Computed values

| Crystal | Space group | System | Functional | Remark | Result |
|---|---|---|---|---|---|
| rhombohedral Ba₄MgTe₅ | R-3m | - | HSE06 | - | volume per atom 39.7 Å^3/atom |
| tetragonal Cu₂GaBS₄ | I-4 | +4.5% uniaxial strain along [100] | PET-OMAD-S+D3(BJ) (machine-learned potential) | without LO-TO splitting | highest phonon wavenumber at q = 0 (without LO–TO splitting) 629 cm-1 |
| hexagonal Zr₂N₂Se | P6₃/mmc | -0.5% biaxial strain in the (0001) plane | PBEsol | - | energy relative to the unstrained structure 0.792 meV atom⁻¹; avg. in-plane stress (+ = tension) -1.717 GPa |
| tetragonal CaNb₂Ru₃ | P4/mmm | - | PET-OMat-S (machine-learned potential) | - | elastic stiffness constant C44 52.50 GPa; ν (Hill average) 0.309; polycrystalline longitudinal elastic wave velocity v_l 5.381 km/s; transverse sound velocity v_t of the polycrystalline aggregate 2.831 km/s; Debye temperature (elastic) 362.6 K |